{"formula": "a single Al adatom on Ni(100)", "xc": "RPBE", "shortest interatomic distance to Ni at the equilibrium adsorption site (lowest in energy) [Å]": 2.39, "adatom height at the lowest-energy site, relative to the outermost atom of the clean surface [Å]": 1.59, "atoms-in-molecules (AIM) charge at the lowest-energy site [e]": 1.07, "magnitude of the adatom's Hirshfeld magnetic moment (spin only) at the lowest-energy site [μB]": 0.03}
{"formula": "cubic scandium oxide", "sg": "No. 206", "case": "interstitial Co", "xc": "DD-RSH-CAM", "remark": "a lower state may be missing; this method missed its lab check on levels", "zero-phonon transition energy for hole capture by the q = +1 defect [eV]": 4.59, "reorganisation energy λ for hole capture by a centre of charge +1 [eV]": 1.09, "mean energy of the phonons coupled to hole capture by a centre of charge +1 [meV]": 73, "lower bound on the electron–phonon coupling strength (Huang–Rhys S) for hole capture at defect charge +1": 14.8, "classical barrier for nonradiative hole capture in charge state +1 [eV]": 2.82, "luminescence band maximum for radiative capture of a hole by the defect with charge +1 [eV]": 3.50}
{"formula": "isolated system of one neutral rhenium atom and one neutral thallium atom", "case": "lowest-lying state found, measured from the free-atom dissociation limit", "xc": "scalar-relativistic ωB97M-V", "remark": "not checked against measurements; lacks spin-orbit coupling, which matters here", "interaction energy at a separation of 2 Å [eV]": 5.041, "interaction energy at a separation of 2.2 Å [eV]": 1.646, "interaction energy at a separation of 2.4 Å [eV]": 0.080, "interaction energy at a separation of 2.6 Å [eV]": -0.510}
{"formula": "InGaZnO₄ quenched into the amorphous state at 3 K ps⁻¹", "case": "Ga atom (bonded to 5 O; 3.30 Å from the defect) at interstitial H (charge +1; as a hydroxyl; nearest metals Ga at 2.4 Å, Zn at 2.5 Å, In at 2.9 Å, Zn at 3.0 Å and Ga at 3.3 Å)", "xc": "r2SCAN", "remark": "such values missed their lab check; a learned potential made the glass", "⁷¹Ga quadrupole coupling constant (C_Q) [MHz]": 17.2, "ηQ": 0.73}
{"formula": "MgO₂Zn", "sg": "No. 26", "case": "P on the Mg site, alloy with an ordered atomic arrangement", "xc": "r2SCAN", "net atomic charge of P from Bader analysis, defect charge state +3 [e]": 3.87, "net atomic charge of P from Bader analysis, defect charge state +1 [e]": 2.31}
{"formula": "TiSi₂ (titanium disilicide)", "sg": "No. 63", "case": "vacancy-mediated migration of Ir, Ti-site substitution plus Ti vacancy, a < c < b cell convention, element-rich limits at the elemental phases or spontaneous vacancy onset, ignoring other compounds", "xc": "optB86b-vdW on r2SCAN geometries", "remark": "the same calculation in r2SCAN missed its lab check; diffusion in real samples may be far faster", "activation energy for diffusion including vacancy formation in the titanium-rich limit [eV]": 6.54, "activation energy for diffusion including vacancy formation in the silicon-rich limit [eV]": 4.85}
{"formula": "monoclinic hafnium oxide", "case": "Nb-Si pair (Nb_Hf–Si_Hf), charge 0, spin 1/2, about C1 symmetry, nucleus: Hf with 7 O at 2.05 to 2.25 Å, 3.42 Å from the atom with the most spin", "xc": "DD-PBE0 on HSE06 geometries", "atomic spin population (Voronoi partitioning) [electrons]": 0.006}
{"formula": "Ni(tmeda)Cl₂* + AlH(CH₃)₂* -> Ni(tmeda)Cl* + AlH(CH₃)₂Cl* on the Al-terminated (101̄1) surface of Ni₂Al₃", "case": "tmeda: tetramethylethylenediamine", "xc": "rev-vdW-DF2", "remark": "a lower path, on which other bonds change too, may exist; a much lower path may exist", "transition-state Ni–Cl bond length for the bond being broken [Å]": 3.38, "Cl···Al distance in the TS geometry (bond making) [Å]": 3.72, "magnitude of the TS imaginary frequency with the slab atoms held fixed [cm^-1]": 33, "net adsorbate charge at the transition state from Bader analysis [e]": -3.17, "E_ZPE(TS) − E_ZPE(IS) [eV]": -0.02}